Calculated properties

a-SiO2 (F coverage: 4.1 nm⁻²), bis(ethylbenzene)molybdenum adsorbed, 1.45 nm² cell by r2SCAN+rVV10 (remark: one patch of a glass that a learned potential made; the slab has a lower form) => dipole moment change per cell upon adsorption (positive end outward = positive) 0.10 e Å, ZPE correction to E_ads 0.02 eV
Si(100)-(2×1), with one H on each dimer atom, carrying the product of Si-H* + MoO2Cl2 → Si-MoO2Cl* + HCl (with one of its O inserted into a bond of the surface), H2 adsorbed, 1.18 nm² cell by HSE06-D3(BJ)//r2SCAN+rVV10 (remark: not checked against measurements; a structure isn't fully relaxed; the precursor's own reaction is doubtful) => molecular E_ads, negative for exothermic adsorption -0.28 eV
clean (111) surface of copper, reaction [C3H7O]* + Hf(NMe2)4 → NMe2* + [C3H7O]Hf(NMe2)3 (Hf(NMe2)4 = tetrakis(dimethylamido)hafnium) at a full inhibitor layer of isopropanol (bound by iPrOH → C3H7O* + ½ H2; 3.4 per nm²), less one molecule per cell,, 1.48 nm² cell by r2SCAN+rVV10 (remark: not checked against measurements; from a constrained structure, not a true saddle; the products lie above the transition state; the top may be a constrained point on the way into the layer) => apparent activation energy relative to the separated reactants -0.12 eV
clean (110) surface of tungsten, reaction HfCl4 → HfCl3* + Cl* at a full inhibitor layer of octylphosphonic acid (bound by OctPO3H2 → PC8H18O3* + ½ H2; 5.4 per nm²), 1.48 nm² cell by rev-vdW-DF2//r2SCAN+rVV10 (remark: not checked against measurements; includes a rearrangement of the surface; other bonds change too; the inhibitors move aside, over an unknown barrier) => ΔE_rxn (separated reactants → adsorbed products) 0.10 eV
pristine TiN(100), reaction MoO2Cl2 → MoO2Cl2* (between the inhibitors) at a full inhibitor layer of butylsilane (bound by SiH3(nBu) → SiC4H11* + ½ H2; 5.6 per nm²), 1.78 nm² cell by optB88-vdW//r2SCAN+rVV10 (remark: not checked against measurements; the reference layer relaxed to a lower form; the top may be a constrained point on the way into the layer) => apparent activation energy relative to the separated reactants 2.70 eV, activation energy from the adsorbed state 3.08 eV
bare Ru(0001), reaction [C6H5N]H* + NiCp2 → [C6H5N]Ni(C5H5)* + CpH (NiCp2 = bis(cyclopentadienyl)nickel) at a full inhibitor layer of aniline (bound by aniline → C6H6N* + ½ H2; 1.9 per nm²), less one molecule per cell,, 1.57 nm² cell by r2SCAN+rVV10 (remark: not checked against measurements; a spectator ligand has slipped on or left its metal) => ΔE_rxn (separated reactants → adsorbed products) -1.30 eV
amorphous MoO3 with 4.1 OH per nm² (a model of molybdenum's native oxide), carrying the product of O-H* + Ru(EtCp)(NC4H4) → O-Ru(EtCp)* + pyrrole, H2 adsorbed, 1.46 nm² cell, gas at 10 Pa by transition-state theory on optB88-vdW//r2SCAN+rVV10 (remark: not checked against measurements; one patch of a glass that a learned potential made; the precursor's own reaction is doubtful) => base-10 logarithm of the equilibrium fractional coverage of the intact adsorbate at 250 °C, without reactions -7.0
4H-SiC(0001) slab with every top-layer silicon atom terminated by one hydrogen atom, (cyclopentadienyl)tris(dimethylamido)hafnium adsorbed, 0.98 nm² cell by optB88-vdW//r2SCAN+rVV10 (remark: not checked against measurements; on the hexagonally stacked one of this polytype's two terraces) => molecular E_ads, negative for exothermic adsorption -0.83 eV
non-crystalline HfO2 with 6.7 surface OH groups per square nanometer, reaction HfCl4 → HfCl3* + Cl* at a full inhibitor layer of benzotriazole (bound by benzotriazole + OH* → C6H4N3* + H2O; 4.2 per nm²), less one molecule per cell,, 1.19 nm² cell, gas at 10 Pa by transition-state theory on rev-vdW-DF2//r2SCAN+rVV10 (remark: not checked against measurements; from a constrained structure, not a true saddle; one patch of a glass that a learned potential made; the top may be a constrained point on the way into the layer; with estimated vibrations) => E_a(from adsorbed state, 250 °C) in the Arrhenius rate law 0.86 eV, lg(k/s⁻¹) for the reaction starting from the adsorbed state, 250 °C 6.2, log10 of the one-way (forward) rate per site in s⁻¹ at 250 °C, with no reverse reaction -0.3
H-terminated Si(110) with every top Si atom bearing one H, relative to amorphous SiO2 carrying 4.1 OH per nm², initial uptake of MoOCl4 with no inhibitor, precursor at 10 Pa by transition-state theory on HSE06-D3(BJ)//r2SCAN+rVV10 (no better than guessing on published processes) (remark: r2SCAN+rVV10 missed its lab check on sticking probabilities; first steps on ideal surfaces, not a film's selectivity; one patch of a glass that a learned potential made; the slab has a lower form; this approach missed its lab check on selectivity; uptake on H-terminated Si(110) may be too low) => log10 of the uptake rate on Si(110):H relative to that on SiO2, 250 °C -4.5, log10 of the uptake rate on Si(110):H relative to that on SiO2, 400 °C -2.7, log10 of the uptake rate on Si(110):H relative to that on SiO2, 550 °C -1.5
OH-covered wurtzite CoO(0001) (5.7 bridging OH/nm²) as a model for the native oxide on Co, reaction O-H* + Ru(tmm)(CO)3 → O-Ru(CO)3(tmm·H)* (Ru(tmm)(CO)3 = tricarbonyl(trimethylenemethane)ruthenium) at a full inhibitor layer of (dimethylamino)trimethylsilane (bound by SiMe3(NMe2) + H* → SiC3H9* + C2H7N; 2.8 per nm²), less one molecule per cell,, 1.40 nm² cell by optB88-vdW//r2SCAN+rVV10 (remark: not checked against measurements; this method nearly closes the oxide's gap) => apparent activation energy relative to the separated reactants 0.59 eV, activation energy from the adsorbed state 1.55 eV, E_TS(inhibited) − E_TS(uninhibited), each at its best site 0.43 eV, ΔE_rxn (separated reactants → adsorbed products) -0.55 eV
hydroxylated wurtzite ZnO(0001) (5.6 bridging OH/nm²), reaction O-H* + Hf(NEtMe)4 → O-Hf(NEtMe)3* + HNEtMe (Hf(NEtMe)4 = tetrakis(ethylmethylamido)hafnium), 1.08 nm² cell by HSE06-D3(BJ)//r2SCAN+rVV10 (remark: r2SCAN+rVV10 missed its lab check on barriers; crowded by its periodic images; includes a rearrangement of the surface; other bonds change too; the polar slab has an unscreened field) => activation energy from the adsorbed state 0.62 eV
clean C54-TiSi2(001), reaction Ru(C6H6)(chd) → C12H13Ru* + H* (by C-H scission; Ru(C6H6)(chd) = (benzene)(1,3-cyclohexadiene)ruthenium), 1.57 nm² cell, gas at 10 Pa by transition-state theory on optB88-vdW//r2SCAN+rVV10 (remark: r2SCAN+rVV10 missed its lab check on sticking probabilities; a higher saddle may lie on the way; the adsorbed molecule has a nearly broken bond; the slab has a lower form) => E_a(from adsorbed state, 250 °C) in the Arrhenius rate law 0.53 eV, lg(k/s⁻¹) for the reaction starting from the adsorbed state, 250 °C 9.0
bare Ru(0001) versus amorphous Si3N4 with 4.3 NH2 and 4.3 NH per nm², initial uptake of bis(hexafluoroacetylacetonato)copper with no inhibitor, precursor at 10 Pa by transition-state theory on rev-vdW-DF2//r2SCAN+rVV10 (no better than guessing on published processes) (remark: this method missed its lab check on sticking probabilities; first steps on ideal surfaces, not a film's selectivity; one patch of a glass that a learned potential made; the slab has a lower form; this approach missed its lab check on selectivity; uptake on Ru(0001) may be too high; uptake on Si3N4 may be too low) => log10[uptake rate on Ru(0001) / uptake rate on Si3N4] at 250 °C 4.8, log10[uptake rate on Ru(0001) / uptake rate on Si3N4] at 350 °C 5.0
clean (110) surface of molybdenum, reaction MoF6 → MoF5* + F* at a full inhibitor layer of butanal (bound by butanal → C4H7O* + ½ H2; 5.9 per nm²), 1.54 nm² cell by rev-vdW-DF2//r2SCAN+rVV10 (remark: not checked against measurements; from a constrained structure, not a true saddle; the inhibitors move aside, over an unknown barrier; the top may be a constrained point on the way into the layer) => apparent activation energy relative to the separated reactants 0.31 eV, E_TS(inhibited) − E_TS(uninhibited), each at its best site 2.86 eV
(0001) face of beta-Si3N4 carrying 6.0 silicon-hydrogen bonds and 6.0 NH groups per square nanometre, reaction N-H* + HfCp(NMe2)3 → N-Hf(C5H5)(NMe2)2* + HNMe2 (HfCp(NMe2)3 = (cyclopentadienyl)tris(dimethylamido)hafnium), 1.50 nm² cell, gas at 10 Pa by transition-state theory on HSE06-D3(BJ)//r2SCAN+rVV10 (remark: r2SCAN+rVV10 missed its lab check on sticking probabilities) => E_a(from adsorbed state, 250 °C) in the Arrhenius rate law 1.57 eV, lg(k/s⁻¹) for the reaction starting from the adsorbed state, 250 °C -5.8, log10 of the back-reaction rate constant in s⁻¹ at 250 °C 9.2, log10 of the reactive uptake coefficient at 250 °C -16.7
hydroxylated monoclinic ZrO2(-111), with 4.5 bridging OH per nm², carrying the product of O-H* + Ru(EtCp)(dmpd) → O-Ru(EtCp)* + Hdmpd, reaction Ru(EtCp)* + H2 → RuH* + EtCpH, 1.33 nm² cell by HSE06-D3(BJ)//r2SCAN+rVV10 (remark: not checked against measurements; a barrierless path may exist; from a constrained structure, not a true saddle; includes a rearrangement of the surface) => activation energy from the adsorbed state 0.21 eV
non-crystalline Al2O3 with 7.2 surface OH groups per square nanometer, H2 adsorbed on a full inhibitor layer of (dimethylamino)dimethyl(octyl)silane (bound by SiMe2(nOct)(NMe2) + H* → SiC10H23* + C2H7N; 2.7 per nm²), 1.11 nm² cell, gas at 10 Pa by transition-state theory on ωB97M-V//r2SCAN+rVV10 (remark: r2SCAN+rVV10 missed its lab check on layers' densities and losses; includes a surface proton's move; one patch of a glass that a learned potential made; the slab has a lower form) => base-10 logarithm of the equilibrium fractional coverage of the intact adsorbate at 250 °C, without reactions -7.8
bare cubic TaN(100), distorted, MoCl5 adsorbed on a full inhibitor layer of butylphosphonic acid (bound by BuPO3H2 → PC4H10O3* + ½ H2; 5.2 per nm²), less one molecule per cell,, 1.54 nm² cell, gas at 10 Pa by transition-state theory on optB88-vdW//r2SCAN+rVV10 (remark: not checked against measurements; each molecule is taken to wait as the bound ion; its electronic state is in doubt; the adsorbed precursor is ionized, so this holds only at about one per cell; the ideal slab's distortion is peculiar to this cell; the reference layer relaxed to a lower form; with estimated vibrations) => base-10 logarithm of the equilibrium fractional coverage of the intact adsorbate at 400 °C, without reactions 0.0